Computed values

[r2SCAN meta-GGA] amorphous InGaZnO4 (cooled at 270 K/ps), In atom (bonded to 5 O; 3.64 Å from the defect) at an O vacancy holding one H (charge +1; as H on metal; the missing O was bonded to 1 In, 1 Ga and 2 Zn; nearest metals Ga at 1.9 Å, In at 2.2 Å, Zn at 2.3 Å, Zn at 2.5 Å and Zn at 3.6 Å) (remark: not checked against measurements; a learned potential made the glass; includes a lasting rearrangement of the glass; without the cell's charged background, about 0.2 eV higher per unit of positive charge; with the core hole its sign may differ): initial-state chemical shift of the In 1s binding energy from its mean in the defect-free film = 0.15 eV, initial-state chemical shift of the In 1s XPS binding energy from the same atom's defect-free value = 0.09 eV
[HISS] low quartz (SiO2), Zn substitutional on Si (Zn_Si), net spin moment: 0 μB for charge 0, 1 μB for charge -1 (remark: a lower electronic state was found; such values missed their lab check): lattice relaxation energy in charge state 0, starting from the relaxed structure of charge state -1 = 3.27 eV, lattice relaxation energy in charge state -1, starting from the relaxed structure of charge state 0 = 5.74 eV